- amorphous SiO2 with 4.1 OH per nm², tricarbonyl(trimethylenemethane)ruthenium adsorbed on a full inhibitor layer of (dimethylamino)dimethyl(octyl)silane (bound by SiMe2(nOct)(NMe2) + H* → SiC10H23* + C2H7N; 2.8 per nm²), 1.45 nm² cell: transition-state theory on HSE06-D3(BJ)//r2SCAN+rVV10 (remark: not checked against measurements; one patch of a glass that a learned potential made; the slab has a lower form; with estimated vibrations) Arrhenius parameter Ea of molecular desorption at 250 °C 0.63 eV, decadic logarithm of the molecular desorption rate constant in s⁻¹ at 150 °C 10.0, decadic logarithm of the molecular desorption rate constant in s⁻¹ at 250 °C 11.5, decadic logarithm of the molecular desorption rate constant in s⁻¹ at 350 °C 12.4
- Ru(0001), with a full layer of H in fcc hollows, MoOCl4 adsorbed, 1.01 nm² cell: transition-state theory on rev-vdW-DF2//r2SCAN+rVV10 (remark: not checked against measurements; another reaction may be faster; crowded by its periodic images; the adsorbed molecule is an ion) Arrhenius parameter Ea of molecular desorption at 250 °C 0.68 eV, decadic logarithm of the molecular desorption rate constant in s⁻¹ at 150 °C 8.2, decadic logarithm of the molecular desorption rate constant in s⁻¹ at 250 °C 9.8, decadic logarithm of the molecular desorption rate constant in s⁻¹ at 350 °C 10.8, decadic logarithm of the molecular desorption rate constant in s⁻¹ at 450 °C 11.6